Computed values

| compound | symmetry | theory | result |
|---|---|---|---|
| trigonal Li<sub>5</sub>Pd<sub>4</sub>Zn<sub>2</sub>Ga<sub>7</sub> | P-3m1, no. 164 | DFT-PBEsol | mean linear thermal expansion coefficient at 300 K (full QHA, PBEsol) 23.0 ppm/°C; PBEsol percentage of the other modes' thermal expansion cancelled at 300 K by phonons that stiffen on expansion 0.0 %; B(0 K)·[α<sub>V</sub>(300 K)/3]² calculated with PBEsol 35.7 J/(m³ K²) |
| cubic V<sub>3</sub>P | Pm-3n, no. 223 | DFT-PBEsol | mean linear thermal expansion coefficient at 300 K (full QHA, PBEsol) 7.6 ppm/°C; PBEsol percentage of the other modes' thermal expansion cancelled at 300 K by phonons that stiffen on expansion 0.0 % |
| tetragonal K<sub>2</sub>LaBrF<sub>4</sub> | P4/mmm, no. 123 | PBEsol, fully quasi-harmonic | mean linear thermal expansion coefficient at 300 K (full QHA, PBEsol) 33.8 ppm/°C |
| tetragonal V<sub>2</sub>MoP | P4<sub>2</sub>/mmc, no. 131 | DFT-PBEsol | mean linear thermal expansion coefficient at 300 K (full QHA, PBEsol) 7.5 ppm/°C; PBEsol percentage of the other modes' thermal expansion cancelled at 300 K by phonons that stiffen on expansion 0.0 % |